DFT results

| crystal | symmetry | system | theory | remark | result |
|---|---|---|---|---|---|
| (010)-oriented indium vanadate surface | Cmcm, orthorhombic | top layer half a layer of In, then 2 O, from the bulk band edges | hybrid DFT (HSE06) | - | ionisation energy 10.0 eV |
| ordered MgSn₀.₅Ge₀.₅N₂ | Pmn2₁, orthorhombic | V_Mg, in equilibrium with the phases into which the crystal would decompose | r²SCAN with HSE06 band edges | - | defect formation energy with EF halfway between the VBM and CBM 5.65 eV |
| MgAl₂SiN₄ | I4̄2m, tetragonal | Be_Al, in the growth that favours it most | r²SCAN with HSE06 band edges | further charges may be stable | defect formation energy with EF halfway between the VBM and CBM 1.58 eV |
| (100)-oriented AgV₃O₈ surface | P2₁/m, monoclinic | top layer O, then V | DFT (r2SCAN) | - | E_surf 0.5 J m-2 |
| CaAl₂Te₄ | P4/nbm, tetragonal | Alᵢ | r²SCAN+rVV10 with HSE06 band edges | further charges may be stable | ZPL position for electron capture by a center of charge +2 1.70 eV; Franck–Condon relaxation energy on electron trapping by the +2 charge state 0.46 eV; mean phonon energy Eph for capture of an electron by the +2 charge state 21 meV; lower bound on the HR factor for electron capture at charge +2 22.1; classical ΔEb for nonradiative electron capture at charge +2 0.82 eV; emission peak energy for radiative electron capture in charge state +2 1.24 eV |
| Ac₃Si₂S₈I | C2/c, monoclinic | V_S, site 8f at 0.22 0.43 0.41 | DD-RSH-CAM | further charges may be stable | (+2/0) transition level above the valence band 2.00 eV; (+2/0) transition level below the conduction band 2.61 eV; (0/−2) transition level above the valence band 4.08 eV; (0/−2) transition level below the conduction band 0.53 eV |
| (011̄2)-oriented FeCrO₃ surface | R3̄, rhombohedral | top layer 2 O, then Fe | r²SCAN+U | - | on-site magnetic moment μ of the outermost Fe atoms 3.73 Bohr magnetons; on-site magnetic moment μ of the outermost Cr atoms 2.26 Bohr magnetons |
| (001)-oriented (H₃O)CdCl₃ surface | Pnma, orthorhombic | top layer Cl, then Cl and Cd, from the bulk band edges | r²SCAN+rVV10 | - | ionisation energy 7.9 eV |
| cubic strontium titanate | - | Pm_Sr | hybrid DFT (HSE06) | further charges may be stable; The perfect crystal gains by a distortion that a defect or a carrier set off in another calculation, so it is probably unstable at 0 K, and these numbers are for the undistorted form; 4f levels left out | (+1/0) donor level above the valence band 3.34 eV; (+1/0) donor level below the conduction band 0.00 eV |
| alpha-silver antimony sulfide | C2/c, monoclinic | V_S, site 8f at 0.14 0.15 0.7 | DD-RSH-CAM | further charges may be stable | (+2/0) transition level above the valence band 0.86 eV; (+2/0) transition level below the conduction band 1.46 eV |
| Ge₃AsP₂ | C2/m, monoclinic | - | r²SCAN+rVV10 | - | energy per unit area required to peel a layer from the bulk 18.4 meV Å⁻²; energy of exfoliation 61 meV atom⁻¹; monolayer IP 5.77 eV; χ (monolayer) 3.88 eV |
| CdAlSbTe | R3m, rhombohedral | Cr_Al | hybrid DFT (HSE06) | - | (0/−1) acceptor level above the valence band 0.62 eV; (0/−1) acceptor level below the conduction band 1.16 eV; (−1/−2) double acceptor level above the valence band 1.61 eV; (−1/−2) double acceptor level below the conduction band 0.17 eV |